Computed values

- alpha-sodium vanadyl phosphate: r²SCAN+U and HSE06 electronic permittivity 3.43, ionic permittivity 7.69, refractive index 1.85, birefringence 0.190, reflectance below the gap 0.089, electronic polarisability 9.40 Å³ per formula unit
- molybdenum difluoride dioxide [Pmc21, #26]: r²SCAN and r²SCAN+rVV10 (remark: has imaginary modes) electronic permittivity 2.55, ionic permittivity 1.56, refractive index 1.60, birefringence 0.316, reflectance below the gap 0.053, electronic polarisability 7.99 Å³ per formula unit
- CaLa2FeO6 [C2/m, #12]: DFT-HSE06 electronic permittivity 4.91, refractive index 2.21, birefringence 0.173, reflectance below the gap 0.143, electronic polarisability 18.1 Å³ per formula unit
- Sr5W3O14 [Cc, #9]: DFT-r2SCAN electronic permittivity 4.10, refractive index 2.02, birefringence 0.023, reflectance below the gap 0.115, electronic polarisability 38.3 Å³ per formula unit, highest polar longitudinal frequency 954 cm-1
- BaNiRu2O8 [C2/m]: DFT-HSE06 electronic permittivity 4.05, refractive index 2.01, birefringence 0.156, reflectance below the gap 0.113, electronic polarisability 22.3 Å³ per formula unit
- alpha-cadmium sulfate: DFT-HSE06 electronic permittivity 2.85, refractive index 1.69, birefringence 0.010, reflectance below the gap 0.066, electronic polarisability 6.70 Å³ per formula unit
- GeAs2-type silicon diphosphide: r²SCAN and r²SCAN+rVV10 electronic permittivity 8.62, ionic permittivity 0.64, refractive index 2.94, birefringence 0.517, reflectance below the gap 0.242, electronic polarisability 10.6 Å³ per formula unit
- Ba2MgHfS5 [Cmc21, #36]: DFT-HSE06 electronic permittivity 5.18, refractive index 2.28, birefringence 0.179, reflectance below the gap 0.152, electronic polarisability 31.5 Å³ per formula unit
- C8H22Al2F2N2O8P2 [P-1, #2]: r²SCAN and r²SCAN+rVV10 electronic permittivity 2.27, ionic permittivity 1.60, refractive index 1.51, birefringence 0.013, reflectance below the gap 0.041, electronic polarisability 29.9 Å³ per formula unit
- SrZnMnF6 [P312, #149]: r²SCAN+U and HSE06 electronic permittivity 2.10, ionic permittivity 5.41, refractive index 1.45, birefringence 0.025, reflectance below the gap 0.034, electronic polarisability 8.50 Å³ per formula unit
- Ca2CrVO6 [P21/c, #14]: DFT-HSE06 electronic permittivity 6.11, refractive index 2.47, birefringence 0.031, reflectance below the gap 0.180, electronic polarisability 16.0 Å³ per formula unit
- Ga2GeO5 [Pnnm, #58]: DFT-HSE06 electronic permittivity 3.14, refractive index 1.77, birefringence 0.016, reflectance below the gap 0.077, electronic polarisability 9.76 Å³ per formula unit
- cubic strontium nickel molybdate: r²SCAN+U and HSE06 (remark: has imaginary modes) electronic permittivity 4.73, refractive index 2.17, birefringence 0.000, reflectance below the gap 0.137, electronic polarisability 16.2 Å³ per formula unit, highest polar longitudinal frequency 789 cm-1
- MnMo2S4 [C2/m, #12]: DFT-HSE06 electronic permittivity 12.5, refractive index 3.54, birefringence 1.106, reflectance below the gap 0.313, electronic polarisability 22.7 Å³ per formula unit
- CsCoF3 [C2/m, #12]: DFT-HSE06 electronic permittivity 2.39, refractive index 1.55, birefringence 0.017, reflectance below the gap 0.046, electronic polarisability 6.29 Å³ per formula unit
- Ba2TmInSe5 [Cmc21]: DFT-HSE06 electronic permittivity 5.90, refractive index 2.43, birefringence 0.084, reflectance below the gap 0.174, electronic polarisability 39.1 Å³ per formula unit